DFT results

* Co₃Ni₂Si₅ [P4/mmm, no. 123]: GGA-PBEsol elastic constant C44 74.40 GPa, largest spin moment on one atom 0.480 μB
* Lu₂In₂SeS₅ [Cm, no. 8]: HSE06+D3 computed band gap 1.63 eV